Computed values

Task: estimate the r²SCAN+SOC result for neutral magnesium on the lanthanum site (Mg_La) in intermetallic Mg2LaAg in #216 (64-atom cell, μi = μi(pure element)) (remark: doubtful: it includes the strain energy of another functional's geometry).
Answer: E_f 1.37 eV

Task: estimate the PBEsol+U result for the (001) surface of MgV2O6 in C2/c (5.4 Å film).
Answer: VBM depth below vacuum 7.16 eV

Q: What does r²SCAN+rVV10 give for osmium chloride (OsCl4) in #65?
A: The calculated maximum gap around the Fermi energy is 0.962 eV and the calculated energy gap between occupied and unoccupied states is 0.962 eV.

Q: What does r²SCAN+SOC give for neutral bismuth on the phosphorus site (Bi_P) in Sc4PAsBi2 in #10 (32-atom supercell)?
A: The density of states within about 0.4 eV of the Fermi energy is 0.282 states/eV per atom.

Task: estimate the r²SCAN result for a (100)-oriented intermetallic WPtCu surface in #129 (d_slab = 6.9 Å).
Answer: nearest-neighbor distance averaged over all atoms 2.561 Å, film thickness measured between the outermost atomic centers 5.422 Å and shortest interatomic contact 2.405 Å

Q: What does MACE-MPA-0 (machine-learned potential) give for Pd3Ag in P63/mmc?
A: The ΔEf is 0.00 eV/atom.

Task: estimate the vdW-DF-C09 result for intermetallic Co4Pt4Ni in #139.
Answer: magnetization M 0.97 μ_B/atom

Task: estimate the N12 result for Pd5Se8 in I-4m2.
Answer: density of states within about 0.4 eV of the Fermi energy 0.490 states/eV per atom

Q: What does GGA-PBEsol give for a (010) slab of strontium sulfide (SrS3) in #41 (d_slab = 12.1 Å)?
A: The VBM depth below vacuum is 4.88 eV.

Q: What does GGA-PBEsol give for GeTe2 in #82?
A: The unit-cell parameter a is 5.807 Å and the c-axis lattice parameter is 11.17 Å.

Task: estimate the HSEsol result for intermetallic Sc4CdGa11 in #123 (dopant pair: middle) (remark: doubtful: it includes the strain energy of another functional's geometry).
Answer: pair association energy (negative favors association) 0.028 eV

Q: What does GGA-PBEsol give for a (100)-oriented tetragonal double perovskite Ba2YTaO6 surface (d_slab = 5.9 Å)?
A: The VBM depth below vacuum is 4.91 eV.